crystal	symmetry	case	functional	remark	result
Pt4NiAg	P4/mmm	(110) surface, 7.8 Å film	BEEF-vdW	-	work function φ 5.48 eV
In4AsSb3	P-1	neutral In antisite on the Sb site (site 2 of 2), 32-atom cell	PBEsol	-	electronic DOS in a window of about ±0.4 eV centered on the Fermi energy 0.500 states/eV per atom
YZr2Zn(110) surface	P4mm	9.3 Å film	PBEsol	-	work function φ 3.55 eV
Ca4Pd3PtIn2	P1	-	r²SCAN+SOC	doubtful: it includes the strain energy of another functional's geometry	formation energy from the elements -0.82 eV per atom
Ga5As2Sb3(100) surface	I-4m2	6.3 Å film	PET-MAD-S 1.6 (machine-learned potential)	-	surface energy σ 0.62 J m-2
Ta8Pd(100) surface	I4/mmm	9.6 Å film	r2SCAN	-	surface energy σ 3.30 J m-2
Al2PAs	P-6m2	-	PET-OMAD-S (machine-learned potential)	-	formation energy from the elements -0.32 eV per atom
CaLa3Te4	P63/mmc	neutral vacancy on the La sublattice (site 2 of 2), 64-atom cell, from the pure elements	MACE-MPA-0 (machine-learned potential)	-	formation energy E_f 1.46 eV
Pd4Zn2GaSn	P4/mmm	neutral Sn antisite on the Pd site, 32-atom cell, from the pure elements	OFR2	doubtful: it includes the strain energy of another functional's geometry	formation energy E_f 2.13 eV
Ga3Al2NP4	Cm	-	PBEsol	-	formation energy from the elements -0.45 eV per atom
Sc8Te	P-62m	neutral Sc vacancy (12-fold site), 27-atom cell	PBEsol	-	electronic DOS in a window of about ±0.4 eV centered on the Fermi energy 1.271 states/eV per atom
Pt2Sn5	-	slab cut parallel to the (10-11) plane, about 8 Å thick, with Pb for the outermost Sn	PBEsol	-	nearest-neighbor distance averaged over all atoms 2.740 angstrom; vertical height h between the lowest and highest atoms 7.063 angstrom; distance from a substituted site to the nearest host atom in the film 2.951 angstrom
Hf2InN	R-3m	P-for-N substitution, 1 in 7	r2SCAN	-	lattice parameter a 3.271 angstrom; lattice constant c 22.41 angstrom; average distance from the dopant site to its 6 nearest neighbors 2.427 angstrom; ΔV_atom/V_atom 3.286 %
Ni3Al2	Fdd2	-	PBEsol	-	wavenumber of the lowest-lying optical phonon at the Brillouin zone centre (negative if imaginary) 111.0 1/cm
SrLa2SnO6	P21/c	-	r²SCAN+D3(BJ)	-	CBM effective mass 0.52 m0
Sc2Zn3In3	Pmmm	Nb substituting for Sc, 25% Nb	optB88-vdW	-	electronic DOS in a window of about ±0.4 eV centered on the Fermi energy 0.384 states/eV per atom